m-HfO2, F–H complex (F_O–H_i), ground-state structure at each charge state q / DFT-HSE06 (remark: its two charges lie on unlike sites or axes; not checked against measurements) / transition level above valence band (0/-2) 5.53 eV / pressure coefficient of the transition level's height above the valence band (0/-2) 13 meV/GPa / pressure coefficient of the transition level's depth below the conduction band (0/-2) -13 meV/GPa
c-Si, Se–O complex (Se_Si–O_i), net spin moment: 0 μB for charge +2, 1 μB for charge +1 / HISS (remark: this method missed its lab check) / transition level above valence band (+2/+1) 0.82 eV / transition level below conduction band (+2/+1) 0.60 eV
2H-WSe2, Mn in an interstitial position (Mn_i) / DD-RSH-CAM (remark: a lower state may be missing; less sure for a partly filled d or f shell; this method missed its lab check) / transition level above valence band (+2/+1) 0.97 eV / transition level below conduction band (+2/+1) 0.54 eV
alpha-Si3N4, Pt substituting for Si (Pt_Si), at the 6c position, 4 × N at ⟨d⟩ = 1.74 Å / r2SCAN with HSE06 band edges (remark: spin-orbit coupling matters here, and is left out; less sure for a partly filled d or f shell; the host's gap may be too narrow) / transition level above valence band (+2/+1) 0.58 eV / transition level below conduction band (+2/+1) 5.55 eV / transition level above valence band (+1/0) 1.57 eV / transition level below conduction band (+1/0) 4.56 eV / transition level above valence band (0/-1) 2.67 eV / transition level below conduction band (0/-1) 3.46 eV